## amorphous-phase InGaZnO₄, In atom (neighbours O at 2.07, 2.12, 2.15 and 2.28 Å; H at 1.89 Å; nearest metal Ga at 3.14 Å; 1.89 Å from the defect) at interstitial H (charge -1; as H on metal; nearest metals In at 1.9 Å, In at 2.0 Å, Ga at 3.2 Å, Ga at 3.3 Å and Ga at 3.4 Å)
r2SCAN ΔSCF results
remark: not checked against measurements; a learned potential made the glass; usually not the lowest form at this charge; includes a lasting rearrangement of the glass; without the cell's charged background, about 0.2 eV higher per unit of positive charge
core-level In 3d binding-energy shift (relative to its element's mean in the defect-free film): 0.24 eV

## bixbyite In₂O₃, O vacancy, charge +2, atom: In with 5 O at 2.09 to 2.15 Å, 2.4 Å from the defect
r2SCAN ΔSCF results
remark: such values missed their lab check, which had only other elements
core-level In 3d binding-energy shift (relative to the same site in the perfect crystal): 1.10 eV
core-level In 3d binding-energy shift (relative to the mean over In's sites in the perfect crystal): 1.06 eV
initial-state part of the In 3d shift (relative to the same site in the perfect crystal): 1.17 eV
final-state (screening) part of the In 3d shift (relative to the same site in the perfect crystal): -0.07 eV